First-principles data

| Formula | Symmetry | Functional | Result | lab value |
|---|---|---|---|---|
| tetragonal Fe12Pd4N3 | No. 123 | r2SCAN | ΔHf -0.12 eV atom⁻¹ | - |
| trigonal Cs3Sb2Br9 | P-3m1 | r2SCANh | computed minimum direct energy gap 2.59 eV; mass density 4.19 g/cc | optical gap = 2.3 eV (trigonal) |